With r2SCAN+rVV10, we obtain for the reaction AsH2* + H* → AsH* + H2(g) (elimination from an adsorbed fragment; the group's H leaves with the other site's H) at the two atoms of one dimer (Ge-AsH2 and Ge-H) on Ge(001)-(2×1) with all other surface sites capped by H (2.56 nm² supercell) a zero-point energy correction to the activation energy of -0.09 eV. Calculations on the reaction O-Sn(OMe)3* + NH3 → O-Sn(NH2)(OMe)2* + MeOH (co-reactant's ligand exchange; following O-H* + Sn(OMe)4 → O-Sn(OMe)3* + MeOH; the grafted Sn is bonded to one O and one OH of the surface) on OH-terminated α-cristobalite SiO2(101) with 4.9 OH nm⁻² as single silanols (cell area 1.63 nm²) with r2SCAN+rVV10 yield a zero-point vibrational energy (ZPVE) correction to the barrier from the adsorbed state of -0.13 eV, a change in zero-point energy from the separated reactants to the transition state of 0.01 eV, a ZPE(adsorbed pre-reaction complex) − ZPE(separated reactants) of 0.13 eV and a zero-point contribution to the reaction energy, with reactants and products each at infinite separation of 0.02 eV. Calculations on the reaction SiH3(g) + H* → SiH4(g) (abstraction by a radical) at a surface Si atom that is rebonded to a step on H-covered Si(001)-2×1 with rebonded SB steps (4.73 nm² cell) with r2SCAN+rVV10 (remark: the surface has already gained unpaired spins) yield a ZPE contribution to the surface reaction barrier Ea, referenced to the adsorbed reactant of -0.13 eV and a ZPE shift of the initial-state adsorption energy (before reaction) of 0.10 eV.